DFT results

| Formula | Case | Method | Remark | Result |
|---|---|---|---|---|
| 3C-silicon carbide | Mg atom occupying a Si lattice site (Mg_Si), ground-state configuration in each charge state | HSE | not checked against measurements | V_rel (q = 0) 7.6 Å3; biaxial strain coefficient of the defect formation energy ((001) plane, tensile positive), lowest value over all orientations, charge state 0 -175 meV/%; upper bound over defect orientations of the formation energy change per unit tensile biaxial strain in the (001) plane, defect charge 0 -131 meV/%; strain sensitivity of the defect formation energy under [110] uniaxial tensile stress, signed minimum over orientations (q = 0) -121 meV/%; strain derivative of the defect formation energy for uniaxial stress along [110] (tensile strain positive), charge state 0, maximum over defect orientations -64 meV/% |
| baddeleyite-type hafnium oxide | In interstitial defect (In_i), minimum-energy geometry along the jump path | GGA-PBEsol | a rival form or path lies close; not checked against measurements | defect relaxation volume in charge state +1 at E_F = E_VBM 16.7 Å3; trace of the relaxation volume tensor for q = +1, E_F at the CBM 18.2 Å3 |